First-principles data

DFT (PBEsol) predicts that B4FeTa (space group P6/mmm) (remark: without LO-TO splitting) has a highest-frequency Γ mode without LO–TO splitting of 817 cm-1. DFT (PBEsol) predicts that ordered In0.4Ga0.6P0.2Sb0.8 (space group R3m) (remark: without LO-TO splitting) has a highest-frequency Γ mode without LO–TO splitting of 332 cm-1. optB88-vdW gives LuPo2Tl (space group R-3m) (remark: without LO-TO splitting) a highest-frequency Γ mode without LO–TO splitting of 124 cm-1. PET-OMat-S (machine-learned potential) gives Mo2Ru5 (space group R-3m) (remark: without LO-TO splitting) a highest-frequency Γ mode without LO–TO splitting of 222 cm-1. PET-MAD-S 1.6 (machine-learned potential) predicts that N3Sc2Zr (space group P-3m1) (remark: without LO-TO splitting) has a highest-frequency Γ mode without LO–TO splitting of 581 cm-1. SevenNet-0 (machine-learned potential) predicts that N2OTaY (space group Pmc21) (remark: without LO-TO splitting) has a highest-frequency Γ mode without LO–TO splitting of 810 cm-1. PET-MAD-S 1.6 (machine-learned potential) predicts that Nb6Ta2Ti (space group C2/m) (remark: without LO-TO splitting) has a highest-frequency Γ mode without LO–TO splitting of 195 cm-1. DFT (PBEsol) predicts that Ni5Al (space group Pmmn) (remark: without LO-TO splitting) has a highest-frequency Γ mode without LO–TO splitting of 350 cm-1. DFT (PBEsol) predicts that MgRhRuSi (space group F-43m) (remark: without LO-TO splitting) has a highest-frequency Γ mode without LO–TO splitting of 367 cm-1. MACE-MPA-0 (machine-learned potential) predicts that CoRh8 (space group I4/mmm) (remark: not the ground state; without LO-TO splitting) has a highest-frequency Γ mode without LO–TO splitting of 209 cm-1. DFT (PBEsol) gives BaRuY3 (space group Pmma) (remark: without LO-TO splitting) a highest-frequency Γ mode without LO–TO splitting of 212 cm-1. PET-OMat-S (machine-learned potential) predicts that ordered In0.8Al0.2P0.8Sb0.2 (space group I-4m2) (remark: without LO-TO splitting) has a highest-frequency Γ mode without LO–TO splitting of 382 cm-1. PET-MAD-S 1.6+D3(BJ) (machine-learned potential) predicts that Sb6S4Se2Te3 (space group Cm) (remark: without LO-TO splitting) has a highest-frequency Γ mode without LO–TO splitting of 261 cm-1. SevenNet-0 (machine-learned potential) predicts that Sr2O5I (space group C2) (remark: without LO-TO splitting) has a highest-frequency Γ mode without LO–TO splitting of 625 cm-1. PET-MAD-S 1.6 (machine-learned potential) predicts that Hf2RuTa (space group P4/mmm) (remark: without LO-TO splitting) has a highest-frequency Γ mode without LO–TO splitting of 179 cm-1. MACE-MPA-0 (machine-learned potential) predicts that AgPtScZn (space group F-43m) (remark: without LO-TO splitting) has a highest-frequency Γ mode without LO–TO splitting of 202 cm-1. PET-OMAD-S (machine-learned potential) predicts that CHf2Rh6 (space group Fm-3m) (remark: without LO-TO splitting) has a highest-frequency Γ mode without LO–TO splitting of 570 cm-1. SevenNet-l3i5 (machine-learned potential) predicts that MgNiIn (space group Pnma) (remark: without LO-TO splitting) has a highest-frequency Γ mode without LO–TO splitting of 261 cm-1. DFT (PBEsol) predicts that AuIn4Ni2 (space group R-3m) (remark: without LO-TO splitting) has a highest-frequency Γ mode without LO–TO splitting of 192 cm-1. DFT (PBEsol) gives Ta3W4 (space group I4/mmm) (remark: without LO-TO splitting) a highest-frequency Γ mode without LO–TO splitting of 208 cm-1. rigid-ion Morse (force field) gives O5Sr2Zn3 (space group Immm) (remark: without LO-TO splitting) a highest-frequency Γ mode without LO–TO splitting of 633 cm-1. EAM (force field) gives CoNiCuAl2 (space group P3m1) (remark: without LO-TO splitting) a highest-frequency Γ mode without LO–TO splitting of 330 cm-1. DFT (PBEsol) predicts that CdHg2STe2 (space group Imm2) (remark: without LO-TO splitting) has a highest-frequency Γ mode without LO–TO splitting of 235 cm-1. MEAM (force field) gives FePt5 (space group P-62m) (remark: without LO-TO splitting) a highest-frequency Γ mode without LO–TO splitting of 202 cm-1.